Simulation summary

Sr adatom on a free-standing 1H-WS<sub>2</sub> monolayer containing a single top-layer S vacancy was studied in RPBE on r2SCAN+rVV10 geometries (remark: not checked against measurements; assumes that the spin changes freely), where its ΔE‡ for downward passage through the sheet, relative to the landing site on the upper face equals 10.40 eV and its permeation barrier through the sheet from the lower side, relative to the adsorption site where the atom lands equals 8.98 eV.
Mo adatom on free-standing graphene with a 21.8° tilt grain boundary of pentagon-heptagon pairs was studied in HSE06+rVV10 on r2SCAN+rVV10 geometries (remark: not checked against measurements; assumes that the spin changes freely), where its energy barrier for passing through the monolayer from the landing site equals 5.22 eV.
In single atom on suspended monolayer h-BN with a single V_N defect was studied in HSE06+rVV10 on r2SCAN+rVV10 geometries (remark: not checked against measurements), where its ΔE‡ for downward passage through the sheet, relative to the landing site on the upper face equals 5.16 eV and its permeation barrier through the sheet from the lower side, relative to the adsorption site where the atom lands equals 5.16 eV.
Within r2SCAN+rVV10, one Y atom on free-standing graphene with a hexavacancy (one ring removed) (remark: not checked against measurements; the atom falls into the opening, which then holds it; leaving the opening costs more) is found to have an energy barrier for passing through the monolayer from the landing site of 0.00 eV.
one ruthenium atom on an unsupported 1T-phase PtSe<sub>2</sub> monolayer with one selenium vacancy on the upper side was studied in r2SCAN+rVV10 (remark: not checked against measurements; the top is a crossing of two electronic states), where its ΔE‡ for downward passage through the sheet, relative to the landing site on the upper face equals 2.88 eV and its permeation barrier through the sheet from the lower side, relative to the adsorption site where the atom lands equals 0.02 eV.
one Li atom on free-standing monolayer 1T-HfS2 with one S vacancy in the upper face was studied in rev-vdW-DF2 on r2SCAN+rVV10 geometries (remark: not checked against measurements; a trap on the path costs more to leave), where its ΔE‡ for downward passage through the sheet, relative to the landing site on the upper face equals 1.86 eV and its permeation barrier through the sheet from the lower side, relative to the adsorption site where the atom lands equals 2.08 eV.
one Li atom on free-standing monolayer 1H-WS2 with one W vacancy was studied in rev-vdW-DF2 on r2SCAN+rVV10 geometries (remark: not checked against measurements; a trap on the path costs more to leave; leaving the opening costs more), where its energy barrier for passing through the monolayer from the landing site equals 0.04 eV.
Within HSE06+rVV10 on r2SCAN+rVV10 geometries, one W atom on free-standing pristine monolayer 1H-WS2 (remark: not checked against measurements; a trap on the path costs more to leave; assumes that the spin changes freely) is found to have an energy barrier for passing through the monolayer from the landing site of 2.18 eV.
Within rev-vdW-DF2, W adatom on a free-standing 1H-NbS<sub>2</sub> monolayer containing a single top-layer S vacancy (remark: not checked against measurements; a trap on the path costs more to leave; from below, a trap on the path costs more to leave) is found to have a ΔE‡ for downward passage through the sheet, relative to the landing site on the upper face of 1.17 eV and a permeation barrier through the sheet from the lower side, relative to the adsorption site where the atom lands of 1.23 eV.
Within RPBE on r2SCAN+rVV10 geometries, Zr adatom on free-standing graphene with a divacancy having 4 edge C atoms substituted by O (remark: not checked against measurements; leaving the opening costs more) is found to have an energy barrier for passing through the monolayer from the landing site of 1.23 eV.
Within rev-vdW-DF2 on r2SCAN+rVV10 geometries, Co adatom on a free-standing 1H-MoSe<sub>2</sub> monolayer containing a single top-layer Se vacancy (remark: not checked against measurements) is found to have a ΔE‡ for downward passage through the sheet, relative to the landing site on the upper face of 2.12 eV and a permeation barrier through the sheet from the lower side, relative to the adsorption site where the atom lands of 0.45 eV.
Within r2SCAN+rVV10, Cr adatom on a free-standing 1H-MoS<sub>2</sub> monolayer containing a single top-layer S vacancy (remark: not checked against measurements; assumes that the spin changes freely) is found to have a ΔE‡ for downward passage through the sheet, relative to the landing site on the upper face of 3.78 eV and a permeation barrier through the sheet from the lower side, relative to the adsorption site where the atom lands of 2.78 eV.
Within r2SCAN+rVV10, GaSe monolayer, free-standing, with one top-side Se point vacancy and one K atom (remark: not checked against measurements; may not be converged) is found to have a ΔE‡ for downward passage through the sheet, relative to the landing site on the upper face of 3.72 eV and a permeation barrier through the sheet from the lower side, relative to the adsorption site where the atom lands of 3.72 eV.
single Y adatom on a free-standing h-BN monolayer containing a divacancy was studied in HSE06+rVV10 on r2SCAN+rVV10 geometries (remark: not checked against measurements; leaving the opening costs more), where its energy barrier for passing through the monolayer from the landing site equals 2.10 eV.
one Sr atom on free-standing monolayer h-BN with a single B vacancy was studied in RPBE on r2SCAN+rVV10 geometries (remark: not checked against measurements; leaving the opening costs more), where its energy barrier for passing through the monolayer from the landing site equals 4.43 eV.
Within rev-vdW-DF2 on r2SCAN+rVV10 geometries, free-standing defect-free H-phase WSe<sub>2</sub> monolayer with one Au adatom, at 6% biaxial tensile strain (remark: not checked against measurements) is found to have an energy barrier for passing through the monolayer from the landing site of 1.46 eV.